Within CCSD(T)//ωB97X-D3(BJ), the bimolecular gas-phase exchange In(CH₃)₂F + Al(CH₃)₃ → In(CH₃)₃ + Al(CH₃)₂F (remark: not checked against measurements) is found to have a reaction enthalpy at 298 K of -88.9 kJ/mol. the gas-phase ligand exchange AlF3 + SiH(CH3)3 → AlHF2 + SiF(CH3)3 was studied in PBE0-D3(BJ)//ωB97X-D3(BJ) (remark: not checked against measurements), where its reaction enthalpy at 298 K equals 11.1 kJ/mol. Within PBE0-D3(BJ)//ωB97X-D3(BJ), the gas-phase ligand exchange WO2Cl2 + SiF4 → WO2ClF + SiClF3 (remark: not checked against measurements) is found to have a reaction enthalpy at 298 K of 52.5 kJ/mol. Ga(OH)F₂ + H₂O → Ga(OH)₂F + HF (gas-phase protonolysis) was studied in ωB97M-V//ωB97X-D3(BJ), where its reaction enthalpy at 298 K equals 20.0 kJ/mol, its Gibbs energy of reaction at 100 °C and 1 bar equals 25.4 kJ/mol, its Gibbs energy of reaction at 200 °C and 1 bar equals 26.6 kJ/mol, its Gibbs energy of reaction at 300 °C and 1 bar equals 27.7 kJ/mol and its Gibbs energy of reaction at 400 °C and 1 bar equals 28.7 kJ/mol. Within PBE0-D3(BJ)//ωB97X-D3(BJ), the gas-phase reaction Si(CH₃)₃(N(CH₃)₂) + CH₃CH₂OH → Si(CH₃)₃(OCH₂CH₃) + HN(CH₃)₂ is found to have a reaction enthalpy at 298 K of -47.9 kJ/mol. Within ωB97M-V//ωB97X-D3(BJ), the gas-phase reaction between Pt(acac)2 and BCl₃ that forms Pt(acac)Cl and BCl₂OC(CH₃)(CHC(CH₃)(O)) (acac: acetylacetonate) (remark: not checked against measurements) is found to have a reaction enthalpy at 298 K of 8.5 kJ/mol, a Gibbs energy of reaction at 100 °C and 1 bar of -10.7 kJ/mol, a Gibbs energy of reaction at 200 °C and 1 bar of -15.9 kJ/mol, a Gibbs energy of reaction at 300 °C and 1 bar of -21.1 kJ/mol and a Gibbs energy of reaction at 400 °C and 1 bar of -26.3 kJ/mol. the gas-phase ligand exchange TaH3Cp2 + Al(CH3)3 → TaH2(CH3)Cp2 + AlH(CH3)2 was studied in ωB97M-V//ωB97X-D3(BJ) (remark: not checked against measurements), where its reaction enthalpy at 298 K equals 67.9 kJ/mol, its Gibbs energy of reaction at 100 °C and 1 bar equals 69.4 kJ/mol, its Gibbs energy of reaction at 200 °C and 1 bar equals 69.3 kJ/mol, its Gibbs energy of reaction at 300 °C and 1 bar equals 69.2 kJ/mol and its Gibbs energy of reaction at 400 °C and 1 bar equals 69.0 kJ/mol. Within ωB97M-V//ωB97X-D3(BJ), the gas-phase ligand exchange NbCp(CO)4 + AlH3 → NbH(CO)4 + AlH2Cp (remark: not checked against measurements) is found to have a reaction enthalpy at 298 K of 234.3 kJ/mol, a Gibbs energy of reaction at 100 °C and 1 bar of 215.8 kJ/mol, a Gibbs energy of reaction at 200 °C and 1 bar of 210.4 kJ/mol, a Gibbs energy of reaction at 300 °C and 1 bar of 204.9 kJ/mol and a Gibbs energy of reaction at 400 °C and 1 bar of 199.4 kJ/mol. Within PBE0-D3(BJ)//ωB97X-D3(BJ), the gas-phase reaction of CpNi(η³-C3H5) with GeH₄ to give CpNiH and GeH₃CH₂CHCH₂ (remark: not checked against measurements) is found to have a reaction enthalpy at 298 K of 105.5 kJ/mol. Within PBE0-D3(BJ)//ωB97X-D3(BJ), the gas-phase ligand exchange SnH(CH3)3 + SiH4 → SnH2(CH3)2 + SiH3CH3 (remark: not checked against measurements) is found to have a reaction enthalpy at 298 K of -18.3 kJ/mol. the bimolecular gas-phase exchange WH₃Cl₂ + BH₃ → WH₄Cl + BH₂Cl was studied in PBE0-D3(BJ)//ωB97X-D3(BJ) (remark: not checked against measurements; strong spin-orbit coupling is left out), where its reaction enthalpy at 298 K equals 50.6 kJ/mol. the homogeneous gas-phase ligand metathesis Si(OCH₃)₄ + SiH₃N(CH₃)₂ → Si(N(CH₃)₂)(OCH₃)₃ + SiH₃OCH₃ was studied in ωB97M-V//ωB97X-D3(BJ) (remark: not checked against measurements), where its reaction enthalpy at 298 K equals 5.0 kJ/mol, its Gibbs energy of reaction at 100 °C and 1 bar equals 3.3 kJ/mol, its Gibbs energy of reaction at 200 °C and 1 bar equals 2.7 kJ/mol, its Gibbs energy of reaction at 300 °C and 1 bar equals 2.1 kJ/mol and its Gibbs energy of reaction at 400 °C and 1 bar equals 1.5 kJ/mol.